Simulation summary

At the r²SCAN level, Al7AgCa2 (space group P-4m2) shows an e-ph resistivity at 300 K (I ∥ ab) of 10.20 uOhm cm, a 300 K lattice-scattering resistivity along c of 92.48 uOhm cm, a λ_e-ph of 0.219 and an electronic mean free path at T = 300 K of 16.57 nm.

According to r²SCAN, Nb2MoSi2 (space group P4/mbm) has an e-ph resistivity at 300 K (I ∥ ab) of 36.38 uOhm cm, a 300 K lattice-scattering resistivity along c of 55.09 uOhm cm, a λ_e-ph of 0.527 and an electronic mean free path at T = 300 K of 3.954 nm.